Within a learned potential, on slabs that it relaxed and DFT didn't, Au2TiTe6 (P-3m1) is found to have an average surface energy of the equilibrium crystal shape from slabs relaxed with a machine-learned potential rather than DFT of 0.37 J/m², a Wulff area fraction of the main facet family from slabs relaxed with a machine-learning potential but not with DFT of 46 %, a Wulff shape flatness (MLIP-relaxed slabs, no DFT relaxation) of 1.39, an elongation of the equilibrium crystal shape from slabs relaxed with a machine-learned potential rather than DFT of 1 and a sphericity of the equilibrium crystal shape from slabs relaxed with a machine-learning potential rather than DFT of 0.88.